Simulation summary

With r2SCAN meta-GGA, we obtain for the F interstitial (Fᵢ) in monoclinic Ir₂InO₆ in P2₁/m, No. 11 a ΔV_rel(F_i) of 6.5 Å³ and a change in total cell magnetisation on addition of one fluorine atom of 0.62 μB.
Calculations on the F interstitial (Fᵢ) in rhombohedral Zn₂TeSe in R3m, No. 160 with r2SCAN+rVV10 yield a ΔV_rel(F_i) of 1.1 Å³ and a change in total cell magnetisation on addition of one fluorine atom of 0.00 μB.
With r2SCAN meta-GGA, we obtain for the F interstitial (Fᵢ) in orthorhombic InBiO₄ in Cmmm, No. 65 (remark: with one O atom pushed out of its site) a ΔV_rel(F_i) of 13.7 Å³.
Calculations on the F interstitial (Fᵢ) in tetragonal Al₈Ge in I4/mmm, No. 139 with r2SCAN meta-GGA yield a ΔV_rel(F_i) of 16.7 Å³ and a change in total cell magnetisation on addition of one fluorine atom of 0.00 μB.
With r2SCAN meta-GGA, we obtain for the F interstitial (Fᵢ) in monoclinic ZrHf₅N₅ in C2/m, No. 12 (remark: with one N atom pushed out of its site) a ΔV_rel(F_i) of 4.1 Å³.
Calculations on the F interstitial (Fᵢ) in orthorhombic magnesium heptaboride in Imma, No. 74 with r2SCAN meta-GGA yield a ΔV_rel(F_i) of 10.1 Å³ and a change in total cell magnetisation on addition of one fluorine atom of 0.00 μB.
With r2SCAN+U, we obtain for the F interstitial (Fᵢ) in tetragonal Mn₂CeGe₄O₁₂ in P4/nbm, No. 125 a ΔV_rel(F_i) of -5.0 Å³ and a change in total cell magnetisation on addition of one fluorine atom of 0.00 μB.
With r2SCAN meta-GGA, we obtain for the F interstitial (Fᵢ) in monoclinic yttrium carbodiimide in C2/m, No. 12 a ΔV_rel(F_i) of -1.9 Å³ and a change in total cell magnetisation on addition of one fluorine atom of 1 μB.